| compound | space group | theory | heat of formation [eV per atom] |
|---|---|---|---|
| RhCu₂Mg₃ | P4/mmm, tetragonal | optB88-vdW | -0.3 |